Computed values

Within r2SCAN, an O vacancy in the interfacial region of orthorhombic Hf0.5Zr0.5O2(100) on amorphous SiO2 (1.8 Å into the orthorhombic Hf0.5Zr0.5O2 from interface 1, total charge +2, reaction: H in the O vacancy + H on a nearby anion → the vacancy + H2) (remark: one path at one site in one model; may include a change elsewhere in the stack; the reactants have a lower arrangement; not checked against measurements) is found to have a forward activation energy of 0.25 eV and a reaction energy, ΔE of -2.96 eV.
a Si dangling bond (backed by two Si and one O) near the interface of HfO2/SiO2 on Si(001) (model 2) (0.5 Å into the Si from interface 1, the upper (001) face of Si against SiO2, total charge 0, reaction: Si• + HCl → Si-Cl + H) was studied in HSE06 (remark: one path at one site in one model; not checked against measurements), where its forward activation energy equals 0.59 eV, its backward barrier equals 0.49 eV and its reaction energy, ΔE equals 0.10 eV.
a Si dangling bond (backed by two O and one Si) near the interface of SiO2 on Si(111) (1.4 Å into the amorphous SiO2 from interface 1, total charge 0, reaction: Si-H + H2O → Si-OH + H2) was studied in HISS (remark: one path at one site in one model; not checked against measurements), where its forward activation energy equals 1.77 eV, its backward barrier equals 2.29 eV and its reaction energy, ΔE equals -0.53 eV.
Within r2SCAN+rVV10, a near-interface Ga dangling bond with three N back-bonds at SiO2 on both polar faces of GaN (0.7 Å into the GaN from interface 1, the Ga face, (0001), of GaN against SiO2, total charge 0, reaction: among the atoms of Ga-H + H′2, a step that breaks Ga-O, Ga-H and H-H and forms Ga-H and H-H) (remark: one path at one site in one model; a more direct path may be much lower; not checked against measurements) is found to have a forward activation energy of 0.87 eV.
Within r2SCAN+rVV10, a Si dangling bond with back-bonds to two Si and one Ge near the interface between the HfO2/SiO2 bilayer and Si0.75Ge0.25(001) pseudomorphic to Si (0.4 Å into the Si0.75Ge0.25 from interface 1, the upper (001) face of Si0.75Ge0.25 against SiO2, total charge 0, reaction: Si• + HCl → Si-Cl + H) (remark: one path at one site in one model; the released atom ends up bonded, not free; an end point may not be fully relaxed; not checked against measurements) is found to have a forward activation energy of 1.26 eV.
an N DB with two Si back bonds near the Si3N4/GaN interfaces on the polar faces (2.7 Å into the amorphous Si3N4 from interface 1, the Ga face, (0001), of GaN against Si3N4, total charge 0, reaction: N-H + H′2 → N-H′ + HH′) was studied in RPBE (remark: one path at one site in one model; only one step of a longer route, starting from an intermediate; not checked against measurements), where its forward activation energy equals 1.23 eV and its reaction energy, ΔE equals 0.00 eV.
oxygen vacancy near the Al2O3/Al0.25Ga0.75N(0001) interface (1.7 Å into the amorphous Al2O3 from interface 2, the N face, (000-1), of Al0.25Ga0.75N against Al2O3, total charge +1, reaction: H in the O vacancy → the vacancy + H on a nearby anion) was studied in r2SCAN (remark: one path at one site in one model; a higher saddle may be missing; not checked against measurements), where its forward activation energy equals 3.36 eV.
Within r2SCAN+rVV10, N_2O≡Si dangling bond near the Si(001)/Si4O5N2 interface (1.9 Å into the amorphous Si4O5N2 from interface 1, total charge 0, reaction: Si-F + H2O → Si-OH + HF) (remark: one path at one site in one model; not checked against measurements) is found to have a forward activation energy of 1.94 eV, a backward barrier of 1.65 eV and a reaction energy, ΔE of 0.29 eV.
Within HISS, regular Al–O bond, near-interface, Al2O3 on Ge(001) (0.9 Å into the amorphous Al2O3 from interface 1, the upper (001) face of Ge against Al2O3, total charge 0, reaction: Al-O + H2O → Al-OH + H-O) (remark: one path at one site in one model; an end point may not be fully relaxed; more than one step, with one saddle converged; the path dips below its start; not checked against measurements) is found to have a forward activation energy of 0.41 eV.
an O dangling bond (backed by two Hf) near the interface of amorphous HfO2 on monolayer MoS2 (1.5 Å into the amorphous HfO2 from interface 2, total charge 0, reaction: O-H + H′2 → O-H′ + HH′) was studied in HSE06+D3(BJ) (remark: one path at one site in one model; may include a change elsewhere in the stack; not checked against measurements), where its forward activation energy equals 1.92 eV, its backward barrier equals 1.64 eV and its reaction energy, ΔE equals 0.28 eV.
a regular Hf-O bond near the interface of orthorhombic Hf0.5Zr0.5O2(100) on amorphous Al2O3 (0.0 Å into the amorphous Al2O3 from interface 1, total charge 0, reaction: among the atoms of Hf-O + H2, a step that breaks Hf-O and H-H and forms Zr-H, Al-H and O-H) was studied in RPBE (remark: one path at one site in one model; a more direct path may be much lower; more than one step, with one saddle converged; not checked against measurements), where its forward activation energy equals 1.99 eV and its backward barrier equals 1.24 eV.
Within HSE06, a near-interface Ge dangling bond with two Si and one Ge back-bonds at SiO2 on strain-relaxed Si0.75Ge0.25(001) (1.4 Å into the Si0.75Ge0.25 from interface 1, total charge 0, reaction: Ge• + HF → Ge-F + H) (remark: one path at one site in one model; the released atom ends up bonded, not free; not checked against measurements) is found to have a forward activation energy of 1.76 eV, a backward barrier of 1.08 eV and a reaction energy, ΔE of 0.68 eV.
an As dangling bond with mixed Al/Ga/In back bonds (one of each) near the As-terminated In0.5Ga0.5As(001)/Al2O3 interface (1.0 Å into the In0.5Ga0.5As from interface 2, the lower As-terminated (001) face of In0.5Ga0.5As against Al2O3, total charge 0, reaction: As• + H2O → As-OH + H) was studied in LC-ωPBE (remark: one path at one site in one model; the dangling bond's spin starts on another atom; a route with other bond changes is lower; the released atom ends up bonded, not free; an end point may not be fully relaxed; more than one step, with one saddle converged; the path dips below its start; HSE06 and r2SCAN have different tops; not checked against measurements), where its forward activation energy equals 0.81 eV.
an O vacancy in the interfacial region of orthorhombic HfO2(100) on amorphous SiO2 (1.9 Å into the amorphous SiO2 from interface 1, total charge +1, reaction: Si-H-Si → Si-Si + H on a nearby anion) was studied in HISS (remark: one path at one site in one model; not checked against measurements), where its forward activation energy equals 1.86 eV, its backward barrier equals 3.82 eV and its reaction energy, ΔE equals -1.96 eV.
a near-interface Ge dangling bond with two Si and one Ge back-bonds at SiO2 on strain-relaxed Si0.5Ge0.5(001) (0.5 Å into the Si0.5Ge0.5 from interface 2, total charge 0, reaction: Ge• + H2O → Ge-OH + H) was studied in RPBE (remark: one path at one site in one model; the released atom ends up bonded, not free; not checked against measurements), where its forward activation energy equals 1.10 eV, its backward barrier equals 0.71 eV and its reaction energy, ΔE equals 0.39 eV.
nitrogen vacancy near the HfO2/GaN(0001) interface (0.9 Å into the GaN from interface 2, the N face, (000-1), of GaN against HfO2, total charge +2, reaction: H in the N vacancy → the vacancy + H on a nearby anion) was studied in r2SCAN (remark: one path at one site in one model; not checked against measurements), where its forward activation energy equals 1.98 eV.
Within r2SCAN+rVV10, Si DB with Si_2O backbonding near the HfO2/Si(001) interface (0.6 Å into the Si from interface 2, the lower (001) face of Si against HfO2, total charge 0, reaction: Si• + H2O → Si-OH + H) (remark: one path at one site in one model; the released atom ends up bonded, not free; the start was held apart, and is no minimum; more than one step, with one saddle converged; the path dips below its start; not checked against measurements) is found to have a forward activation energy of 0.72 eV.
near-interfacial V_O in an amorphous Al2O3/SiO2 bilayer, both layers amorphous (2.6 Å into the amorphous Al2O3 from interface 1, total charge 0, reaction: the O vacancy + H2 → 2 H on its cations) was studied in RPBE (remark: one path at one site in one model; not checked against measurements), where its forward activation energy equals 0.27 eV, its backward barrier equals 2.03 eV and its reaction energy, ΔE equals -1.76 eV.
an intact Al–Sn bond near the interface of amorphous Al2O3 on a SnO(001) substrate (0.7 Å into the SnO from interface 1, total charge +1, reaction: Al-H-Sn → Al-Sn + H on a nearby anion) was studied in HSE06+D3(BJ) (remark: one path at one site in one model; not checked against measurements), where its forward activation energy equals 0.54 eV, its backward barrier equals 1.67 eV and its reaction energy, ΔE equals -1.13 eV.
a Si dangling bond (backed by three C) near the interface of Al2O3 on 4H-SiC(0001) (0.8 Å into the 4H-SiC from interface 1, the Si face, (0001), of 4H-SiC against Al2O3, total charge 0, reaction: Si• + NH3 → Si-NH2 + H) was studied in r2SCAN+rVV10 (remark: one path at one site in one model; an end point may not be fully relaxed; more than one step, with one saddle converged; the path dips below its start; not checked against measurements), where its forward activation energy equals 0.56 eV.
a Si dangling bond (backed by three Si) near the interface of Al2O3 on Si(001) (0.5 Å into the Si from interface 2, the lower (001) face of Si against Al2O3, total charge 0, reaction: Si-H + H′2 → Si-H′ + HH′) was studied in RPBE (remark: one path at one site in one model; the same calculation in HSE06 missed its lab check), where its forward activation energy equals 2.42 eV, its backward barrier equals 2.34 eV and its reaction energy, ΔE equals 0.08 eV.
an O vacancy near the interface of nitrided SiO2 on the polar faces of 4H-SiC (0.4 Å into the amorphous SiO2 from interface 1, the Si face, (0001), of 4H-SiC against nitrided SiO2, total charge +1, reaction: Si-H-Si → Si-Si + H on a nearby anion) was studied in r2SCAN (remark: one path at one site in one model; not checked against measurements), where its forward activation energy equals 1.80 eV, its backward barrier equals 1.17 eV and its reaction energy, ΔE equals 0.63 eV.
Within r2SCAN+rVV10, an O vacancy near the interface of amorphous SiO2 on monolayer MoS2 (8.0 Å into the amorphous SiO2 from interface 1, total charge +1, reaction: Si-H-Si → Si-Si + H on a nearby anion) (remark: one path at one site in one model; may include a change elsewhere in the stack; not checked against measurements) is found to have a forward activation energy of 2.36 eV.
an interfacial As dangling bond (two Ga and one As back-bond) in Al2O3 on As-terminated GaAs(001) (1.6 Å into the GaAs from interface 2, the lower As-terminated (001) face of GaAs against Al2O3, total charge +1, reaction: As-H + H on an anion → bare As + H2) was studied in HISS (remark: one path at one site in one model; the bonds that change differ from those named; an end point may not be fully relaxed; more than one step, with one saddle converged; not checked against measurements), where its forward activation energy equals 0.92 eV.